DFT results

[HSE06 on r2SCAN geometries] amorphous InGaZnO4 of low density (4.75 g/cm³), In atom (bonded to 5 O; to 4 O without the defect; 3.80 Å from the defect) at an O vacancy (charge +2; the missing O was bonded to 3 In; nearest metals In at 2.2 Å, In at 2.3 Å, In at 2.6 Å, Ga at 3.3 Å and Zn at 3.7 Å) (remark: such values missed their lab check, which had only other elements; a learned potential made the glass; includes a lasting rearrangement of the glass): quadrupole coupling C_Q of ¹¹⁵In = 170 MHz